Crystal  Symmetry  Theory  Result
C4 Si1 Ta1 Ti2  P3m1  HISS  calculated band gap 0.00 eV
tin(II) bromide  P-3m1  DFT (LDA)  V/N 31.5 Å³/atom